DFT results

An O atom (neighbours Ga at 1.90 Å (which has 5 O), In at 2.25 Å (6 O), In at 2.25 Å (6 O), In at 2.32 Å (5 O)) in a-InGaZnO4 at a low density of 5.53 g/cm³ (pristine, quenched model 1, 1 eV broadening, energies calibrated against the measured ZnO peak) was studied in r2SCAN with half a core hole (remark: such values missed their lab check; a learned potential made the glass), where its O K-edge onset energy (σ = 0.25 Mb) equals 531.38 eV, its spectral centroid E_c of the oxygen K-edge absorption in the range 528 to 548 eV equals 538.95 eV, its O K-edge XANES peak energy (peak 1 of 3) equals 535.0 eV, its energy of the 2nd of 3 peaks in the O K-edge XANES equals 539.1 eV and its E_peak (O K-edge absorption, peak 3 of 3) equals 546.2 eV. a single Ru adatom on bare wurtzite ZnO(10-10) was studied in DFT (PBEsol) (remark: the same calculation in r2SCAN+rVV10 missed its lab check on metal adatoms; the adatom is metastable, as it's lower once it enters or rearranges the surface; functionals disagree on its spin), where its energy of adsorption from the free atom (negative for stable adsorption) equals -2.575 eV. Within transition-state theory on HSE06-D3(BJ)//r2SCAN+rVV10 (no better than guessing on published processes), the initial uptake of tricarbonyl(trimethylenemethane)ruthenium after the inhibitor 3-hexyne (100 Pa; a full layer wherever it stays) on native molybdenum oxide, modeled as amorphous MoO3 with 4.1 OH groups per nm², compared with amorphous SiO2 with 4.1 OH groups per nm² (partial pressure of the precursor: 10 Pa) (remark: r2SCAN+rVV10 missed its lab check on sticking probabilities; first steps on ideal surfaces, not a film's selectivity; one patch of a glass that a learned potential made; the reference surface relaxed to a lower form; the slab has a lower form; this approach missed its lab check on selectivity; uptake on oxidised Mo is rough) is found to have a log10(rate on oxidised Mo / rate on SiO2) at 150 °C of 2.9. A Zn atom (bonded to 4 O; 3.53 Å from the defect) at an O vacancy (charge 0; the missing O was bonded to 2 In and 1 Ga; nearest metals Ga at 1.5 Å, In at 1.8 Å, In at 2.5 Å, Ga at 3.4 Å and Zn at 3.5 Å) in a-In–Ga–Zn–O with cation ratio In:Ga:Zn = 3:1:2 was studied in LAK on r2SCAN geometries (remark: such values missed their lab check; a learned potential made the glass), where its QCC C_Q for Zn-67 equals 12.4 MHz. Within a collision-limit estimate on PBE0-D3(BJ), the gas-phase reaction InH2(NH2) → InH(NH2) + H (remark: not checked against measurements) is found to have an upper bound on log10(k∞/s⁻¹) at 200 °C of -15.4, an upper bound on log10(k∞/s⁻¹) at 300 °C of -9.8 and an upper bound on log10(k∞/s⁻¹) at 400 °C of -5.8. F at the Σ3 (111)[1-10] symmetric tilt grain boundary in bcc Mo (at interstitial sites, 2.91 atoms nm⁻² of solute) was studied in PBEsol + Landauer transport (remark: the same calculation in r2SCAN missed its lab check on pure metals' clean boundaries; may not be converged), where its Δγ_GB (specific resistance change from the clean GB) equals 0.078 fΩ m², its resistance-area product equals 0.849 fΩ m², its average electron reflection coefficient equals 51.5 % and its areal Landauer conductance equals 0.6069 ×10¹⁵ S/m². Within r2SCAN meta-GGA, c-Ge (Fd-3m) containing 1.4×10²¹ Te atoms per cm³ on lattice sites (3.12 at.%) (ordered neutral dopants, r2SCAN lattice parameters of the pristine host, site symmetry -43m) (remark: not checked against measurements) is found to have a mean Te nearest-neighbour bond length of 2.732 Å, a Te off-center displacement of 0.00 Å and an average nearest-neighbor distance of the replaced atom in the undoped crystal of 2.458 Å. Within DFT (PBEsol), v_W in Al5W [P6_322] (remark: the same calculation in r2SCAN missed its lab check on diffusion in compounds) is found to have an effective formation energy at 300 °C and exact stoichiometry of 2.10 eV. Within LDA on r2SCAN geometries, glide on (11-22) with slip vector 1/3[-1-123] in Re [P6_3/mmc] (remark: not checked against measurements) is found to have an unstable stacking fault energy γ_usf with in-plane relaxation also allowed of 2305 mJ/m². the AlH2(CH2CHCH2) adsorbate on the Al/Co-terminated CoAl(110) facet was studied in detailed balance with unit sticking on RPBE//rev-vdW-DF2 (remark: the same calculation in rev-vdW-DF2 missed its lab check on binding energies; some starts fell apart, so it may be short-lived), where its log10 of the thermal desorption rate constant k_des in s⁻¹ at 200 °C equals -12.4, its log10 of the thermal desorption rate constant k_des in s⁻¹ at 300 °C equals -7.4 and its log10 of the thermal desorption rate constant k_des in s⁻¹ at 400 °C equals -3.9. Within HSE06 ΔSCF, an O atom (bonded to 1 H at 0.96 Å and 1 Si at 1.61 Å with an angle of 120°; 3.3 Å into the amorphous SiO2 from the interface) in a stack of Si(001) with an overlayer of SiO2 (model 4) (remark: atoms' shifts narrowly missed their lab check; one small model of the interface) is found to have an O 1s CLS vs. mean BE inside a-SiO2 of 0.12 eV. Within r2SCAN+rVV10 on rescaled rev-vdW-DF2 geometries, Ni/Si-terminated NiSi(111) with one Ni atom 1.7 Å below the surface replaced by O (unit cell with b < a < c, O leaves the site during geometry optimization) (remark: the same calculation in rev-vdW-DF2 missed its lab check on pure metals; metastable, as the impurity lies lower away from the site) is found to have an energy of substituting oxygen from gaseous H2O less H2 for nickel, with the removed atom going to ferromagnetic solid nickel of 0.95 eV. Within BEEF-vdW on rev-vdW-DF2 geometries, an ordered monolayer of the phosphonic acid C10H6F17O3P (R-PO(OH)2 → RPO3H* + ½ H2, R = 1H,1H,2H,2H-perfluorodecyl) on bare (111)-oriented gold surface (remark: this kind of calculation missed its lab check; without the herringbone reconstruction) is found to have an optimal packing density among 2.29, 2.75 and 3.43 (lowest energy per molecule) of 2.75 molecules/nm². Within PBEsol ΔSCF on r2SCAN+rVV10 geometries, a surface O atom (bonded to Si, and to Si of the adsorbate; level with the adsorbate-free surface's top heavy atom) beside the adsorbed product of the step O-H* + SiMe3(NEt2) → O-SiMe2(NEt2)* + CH4 on α-cristobalite SiO2(101) with 4.9 single silanols per nm² (coverage 0.61 per nm²) (remark: its lab check passed, but had no case like this; the product may have lower forms) is found to have a BE(O 1s) relative to E_vac of the surface prior to adsorption (single-line experimental calibration) of 537.59 eV and a ΔE_B(O 1s) relative to the substrate line of -0.35 eV. Within BEEF-vdW on rev-vdW-DF2 geometries, an ordered monolayer of the sulfonic acid C6H6O3S (R-SO3H → RSO3* + ½ H2, R = phenyl) on bare (111)-oriented copper surface (coverage 4.55 molecules nm⁻², 2 per surface cell) (remark: not checked against measurements) is found to have an average reaction energy per adsorbate (uncoated surface and gas as reference, negative = favourable) of -0.84 eV and a work function of the unfunctionalized surface of 4.99 eV. Within harmonic transition-state theory on RPBE//rev-vdW-DF2, cyclo[CCH2CH2CHCCH2CH2CH]* → cyclo[CCH2CH2CHCCHCH2CH]* + H* on Ir(111) is found to have a log₁₀ of the forward rate constant k_f (s⁻¹) at 200 °C of 9.7, a log₁₀ of the forward rate constant k_f (s⁻¹) at 300 °C of 10.3, a log₁₀ of the forward rate constant k_f (s⁻¹) at 400 °C of 10.7 and a base-10 logarithm of the per-site reverse rate constant in s⁻¹ at 300 °C and unit coverages of 6.7.